crystal, system, theory, remark, anharmonic wavenumber (Morse estimate) [cm-1]
α-cristobalite SiO2(101) with 4.9 single silanols per nm², "band of the O-H stretch of hydrogen-bonded OH bonded to Si (one mode per cell) at the reacting site after the step O-Hf(C5H5)(OH)2* + H2O → O-Hf(OH)3* + CpH (earlier: HfCp(NMe2)3 binds at O-H and loses NMe2 as HNMe2, then H2O replaces the grafted group's NMe2 with OH, releasing HNMe2 (twice)), 1.6 nm² cell", r²SCAN+rVV10, such values missed their lab check in r2SCAN+rVV10; the product may have lower forms; rough for a hydrogen-bonded group, 2842